Computed values

At the DFT (PBEsol) level, cubic Hf4BO3 [Pm-3m, No. 221] (on the lattice of Hf4BN3) shows a density of states within about 0.2 eV of the Fermi level of 0.423 states/eV per atom, a shear modulus (Hill average) of 94.64 GPa, a Young's modulus (Hill average) of 248.2 GPa, an elastic constant C11 of 468.5 GPa, an elastic constant C12 of 94.57 GPa and an elastic constant C44 of 57.77 GPa. At the DFT-LDA level, monoclinic ordered Sn0.5Ge0.5Se0.25Te0.75 [Pm, No. 6] shows a hole mass (harmonic mean over directions) of 0.320 m_e. At the HSE06 hybrid DFT level, trigonal BeNa2GeP2 [P3m1, No. 156] shows a calculated band gap of 1.86 eV. At the vdW-DF-C09 level, orthorhombic NiFe7 [Cmmm, No. 65] (+3.6% biaxial strain in the (001) plane, other dimensions held) shows a calculated band gap of 0.00 eV.